Calculated properties

formula; case; theory; remark; min. O-Al bond distance [Å]; distance from O to its farthest bonded Al neighbor [Å]; r(O_surf–Al_ads) [Å]
hydroxylated α-Al2O3(0001) surface with 15.3 bridging OH groups per nm²; "surface O atom (bonded to 2 Al, and to Al of the adsorbate; level with the adsorbate-free surface's top heavy atom; one of 2 alike) beside the adsorbed product of the step O-H* + O-AlMeCl* → (O)2AlCl* + CH4 (earlier: AlMe2Cl monomer binds at O-H and loses Me as CH4), surface concentration Γ = 0.73 nm⁻²"; r2SCAN+rVV10; the product may have lower forms; 1.80; 1.89; 1.71